r2SCAN predicts that Ba3CaRuO6 (space group R-3c) has a band gap pressure coefficient of -7.5 meV/GPa, a theoretical change in band gap per unit volumetric strain of 0.78 eV, a theoretical logarithmic volume derivative of the minimum direct bandgap of 0.78 eV, a relative change in magnetic moment per unit volumetric strain, (dM/M)/(dV/V) of 0.08 and an incompressibility K of 103 GPa.